Calculated properties

When Si3Ge3N8 [Pm, monoclinic] is calculated with HSE06 (remark: doubtful: it includes the strain energy of another functional's geometry), the mixing energy relative to Ge3N4 and Si3N4 in the P63/m structure is 14.66 meV per atom.